DFT results

- monoclinic Y2NiF8 (C2/m, no. 12): r²SCAN+U and HSE06 electronic permittivity 2.32, ionic permittivity 5.54, refractive index 1.52, birefringence 0.047, reflectance below the gap 0.043, electronic polarisability 10.4 Å³ per formula unit